DFT results

Within ωB97M-V//ωB97X-D3(BJ), gaseous Ir(hfac)(cod) (name: (1,5-cyclooctadiene)(hexafluoroacetylacetonato)iridium) is found to have an Ir 5d character of the orbital vacated on vertical ionization of 83 %, an Ir 6s character of the orbital vacated on vertical ionization of 8 % and an rms radius of the hole orbital for vertical ionization of 1.3 Å.

Within ωB97M-V//ωB97X-D3(BJ), gaseous Ir(MeCp)(C2H4) (name: (ethylene)(methylcyclopentadienyl)iridium) is found to have an Ir 5d character of the orbital vacated on vertical ionization of 49 %, a C 2p character of the orbital vacated on vertical ionization of 47 % and an rms radius of the hole orbital for vertical ionization of 1.8 Å.

gaseous IrH (name: iridium monohydride) was studied in ωB97M-V//ωB97X-D3(BJ), where its Ir 5d character of the orbital vacated on vertical ionization equals 100 % and its rms radius of the hole orbital for vertical ionization equals 1.1 Å.

Within ωB97M-V//ωB97X-D3(BJ), gaseous IrO2F (name: fluorodioxoiridium) is found to have an Ir 5d character of the orbital vacated on vertical ionization of 55 %, an O 2p character of the orbital vacated on vertical ionization of 30 %, a F 2p character of the orbital vacated on vertical ionization of 14 % and an rms radius of the hole orbital for vertical ionization of 1.4 Å.

Within ωB97M-V//ωB97X-D3(BJ), gaseous IrF(CO)3 (name: tricarbonylfluoroiridium) is found to have an Ir 5d character of the orbital vacated on vertical ionization of 79 %, an Ir 6s character of the orbital vacated on vertical ionization of 18 % and an rms radius of the hole orbital for vertical ionization of 1.2 Å.